Simulation summary

an m-ZrO2 (001) slab in vacuum (P21/c, 8 cation layers) (H2O coverage of 2 per 27 Å² on each side) was studied in one-shot HSE06 on r²SCAN+rVV10 orbitals and geometries (remark: not checked against measurements; sensitive to the arrangement of H), where its change in ionization potential relative to the bare film (from the bulk VBM, averaged over both surfaces) equals -1.20 eV.
a free-standing (101) film of 8 cation layers cut from polar orthorhombic (Pca21) HfO2 (polar axis c, with 1 × (O added as a peroxide) on each face per 36 Å² cell) was studied in one-shot HSE06 on r²SCAN+rVV10 orbitals and geometries (remark: not checked against measurements; it may have no barrier to the lower form; only metastable), where its change in ionization potential relative to the bare film (from the bulk VBM, averaged over both surfaces) equals 1.19 eV.
a free-standing Hf0.5Zr0.5O2 slab (parent phase: polar orthorhombic Pca21, orientation: (110), cation layers: 8) (polar axis along c, alternating Hf and Zr planes, 4 H2O adsorbed per 37 Å² surface cell on each side) was studied in one-shot HSE06 on r²SCAN+rVV10 orbitals and geometries (remark: not checked against measurements; some molecules are loosely bound and turn easily; sensitive to the arrangement of H), where its change in ionization potential relative to the bare film (from the bulk VBM, averaged over both surfaces) equals 0.63 eV.